1. tetragonal O₃SrTi, rhodium atom occupying a titanium lattice site, net spin 3 μB at charge +2 and 2 μB at charge +1: HSE06 (remark: depends on the cell's size; may include a distortion of the host itself; such energies were too low in their lab check) vertical photoluminescence energy for electron capture at charge +2 2.02 eV, vertical excitation energy from the VBM to the defect level, initial charge state +2 1.34 eV